α-cristobalite SiO2(101) with 4.9 single silanols per nm², C atom (in a molecule with no bond to the surface; bonded to 3 H and N; one of 8 alike) of intact adsorbed Mo(NMe2)4, coverage 0.61 per nm²
functional: HSE06 ΔSCF on r²SCAN+rVV10 geometries
remark: not checked against measurements
core-level C 1s binding-energy shift (relative to C bonded to 3 H and N in gaseous Mo(NMe2)4): 0.08 eV